At the PBEsol on HSE06 geometries level, a N_O center in rutile SnO₂ (P4₂/mnm, #136) (charge +2, spin 1/2, about C1 symmetry, nucleus: Sn with 5 O at 2.02 to 2.06 Å and 1 N at 2.25 Å, 2.25 Å from the atom with the most spin) (remark: this charge is never the stable one; the isotropic part lacks core polarization) shows a Fermi contact term of the ¹¹⁹Sn hyperfine interaction of 185 MHz and an A_dip(¹¹⁹Sn) (A∥ = A_iso + 2A_dip) of 4.12 MHz.